DFT results

Crystal & Case & Theory & Remark & Result \\
\hline
aqueous oxidation of the Si-Si bond of SiF-Si under the dimer of a nine-atom cage cut from Si(100) and capped with H (a cluster model of silicon) by peracetic acid & with 3 extra water molecules treated explicitly, 1 mol L⁻¹ etchant, oxidation via a multistep mechanism & ωB97M-V/SMD//B3LYP-D4 & this method missed its lab check & ΔG$_{RC}$ relative to isolated reactants (T = 25 °C) 25.3 kJ mol⁻¹; Gibbs free energy of the first transition state (Si-O bond formation and H transfer) relative to the separated reactants at 25 °C 64.3 kJ mol⁻¹; ΔG of the adduct intermediate with respect to the separate reactants at 25 °C 61.4 kJ mol⁻¹; Gibbs free energy of TS2 (Si–O formation, Si–Si and O–O cleavage, H transfer) relative to the separated reactants at 25 °C 74.1 kJ mol⁻¹; Gibbs energy ΔG of the post-reactive complex relative to the reactants at infinite separation (25 °C) -491.3 kJ mol⁻¹ \\
aqueous-phase scission of the germanium–silicon bond in GeHF$_{2}$-SiH$_{3}$ (a molecular model for SiGe) by the HF$_{2}$⁻ ion & 3 additional explicit water molecules, 1 M etchant, associative mechanism & ωB97M-V/SMD//B3LYP-D4 & this method missed its lab check & ΔG$_{RC}$ relative to isolated reactants (T = 25 °C) 20.2 kJ mol⁻¹; ΔG of the first intermediate (adduct) vs. separated reactants at 25 °C 8.1 kJ mol⁻¹; TS2 free energy at 25 °C referenced to infinitely separated reactants (Ge-F bond forming, 2 H transfers) 74.4 kJ mol⁻¹; Gibbs energy ΔG of the 2nd intermediate (addition complex) relative to the infinitely separated reactants at 25 °C 57.6 kJ mol⁻¹; Gibbs energy ΔG at 25 °C of transition state 3 (germanium–silicon bond cleavage accompanied by hydrogen transfer) referenced to infinitely separated reactants 148.2 kJ mol⁻¹; Gibbs energy ΔG of the post-reactive complex relative to the reactants at infinite separation (25 °C) -22.0 kJ mol⁻¹ \\